First-principles data

Calculations on the reaction CH3O3S* + H2 → MeSO3H + H* at a full inhibitor layer of methanesulfonic acid (bound by MeSO3H + OH* → CH3SO3* + H2O; 0.7 per nm²) on methylated amorphous SiO2 (a model of SiOCH), with 2.8 Si-CH3 and 1.4 OH per nm² (1.45 nm² cell, gas at 10 Pa) with transition-state theory on r2SCAN+rVV10 (remark: this method missed its lab check on layers' densities and losses; one patch of a glass that a learned potential made; the slab may have a lower form) yield a Arrhenius activation energy of the reaction from the adsorbed state (250 °C) of 1.82 eV, a log10 of the prefactor of the reaction from the adsorbed state in s⁻¹ (250 °C) of 8.9, a log10 of the rate constant of the reaction from the adsorbed state in s⁻¹ (250 °C) of -8.6, a log10 of the reverse rate constant in s⁻¹ (250 °C) of 3.0, a Arrhenius activation energy of desorption of the gaseous product (250 °C) of 0.41 eV and a log10 of the prefactor of desorption of the gaseous product in s⁻¹ (250 °C) of 16.2.